Calculated properties

| Formula | Space group | Case | experimental value | Theory | Result |
|---|---|---|---|---|---|
| NaSbTe2 | R-3m | - | - | DFT-r2SCAN | volume per atom 31.8 Å^3/atom |
| tetragonal intermetallic CaScPt$_{2}$Zn | I$\bar{4}$m2, No. 119 | - | - | DFT (LDA) | mean density of states in a window of roughly ±0.2 eV centred on E$_{F}$ 0.487 states/eV per atom |
| orthorhombic intermetallic NbTiMo$_{2}$ | Imm2, No. 44 | - | - | DFT-PBEsol | frequency of the lowest Γ-point optical mode (negative values denote imaginary frequencies) 174.9 cm-1; total EPC strength λ 0.434; electron mean free path λ (300 K) 7.440 nm |
| trigonal TiMoSi$_{3}$C$_{5}$ | P3m1, No. 156 | - | - | DFT-r2SCAN | E$_{f}$ -0.05 eV atom⁻¹ |
| hexagonal ZrV$_{2}$B$_{6}$ (zirconium vanadium boride) | P6/mmm, No. 191 | - | - | WC | volume per atom 8.6 Å^3/atom |
| Rb2PbZnF6 | Fm-3m | - | - | DFT-r2SCAN | ε$_{s}$ 14.5 |
| cubic Yb$_{6}$LuScO$_{2}$ (ytterbium lutetium scandium oxide) | Fm$\bar{3}$m, No. 225 | - | - | HSEsol | mean density of states in a window of roughly ±0.2 eV centred on E$_{F}$ 0.728 states/eV per atom |
| Cu2ZnSiS2Te2 | C2 | +0.75% biaxial strain in the (001) plane | - | DFT-HSE06 | maximum distance from Si to its first-shell neighbors 2.172 Å; ε$_{zz}$ (z normal to the (001) plane) -0.732 % |
| hexagonal ZrVP (zirconium vanadium phosphide) | P$\bar{6}$2m, No. 189 | - | - | PBEsol+DMFT | maximum long-time d-shell magnetic moment in the paramagnetic phase 0.694 μ_B; maximum equal-time d-shell moment 1.979 μ_B; mass enhancement factor 1.562 |
| trigonal ScAlWO$_{6}$ (scandium aluminum tungsten oxide) | P$\bar{3}$1c, No. 163 | - | - | DFT-r2SCAN | reciprocal of the direction-averaged inverse hole effective mass 0.948 mₑ |
| hexagonal Ti$_{2}$NbC$_{2}$Si | P$\bar{6}$m2, No. 187 | - | - | PET-MAD-S 1.6 (machine-learned potential) | E$_{f}$ -0.87 eV atom⁻¹ |
| monoclinic AgAl$_{2}$S$_{3}$I | Cm, No. 8 | - | - | DFT-r2SCAN | lattice parameter along the a axis 12.82 Å; lattice parameter b 3.748 Å; unit-cell edge length c 7.257 Å; D$_{calc}$ 3.708 g/cc; mean nearest-neighbor separation 2.330 Å; β angle of the conventional unit cell 98.69 ° |
| trigonal intermetallic In$_{5}$Cu | P$\bar{3}$m1, No. 164 | - | - | PET-MAD-S 1.6 (machine-learned potential) | frequency of the lowest Γ-point optical mode (negative values denote imaginary frequencies) 15.09 cm-1 |
| CaLaS2F | P4/nmm | - | - | DFT-HSE06 | D$_{calc}$ 3.803 g/cc; mean nearest-neighbor separation 2.571 Å; lattice parameter along the a axis 4.025 Å; unit-cell edge length c 14.13 Å; average distance from the Ca site to its 4 nearest neighbors 2.370 Å |
| K2NiF4-type Ca2SiO4 | I4/mmm | +0.8% uniaxial strain along [110] | unstrained Ca2SiO4 (β (larnite), P21/c): refractive index = 1.715 (at 589 nm) | DFT-r2SCAN | frequency of the lowest Γ-point optical mode (negative values denote imaginary frequencies) 195.6 cm-1; relative permittivity ε$_{r}$ (electronic contribution, averaged over directions) 3.497; directionally averaged long-wavelength refractive index 1.870 |
| Pd2PtTeS4Se | P1 | - | - | rVV10 | volume per atom 20.2 Å^3/atom |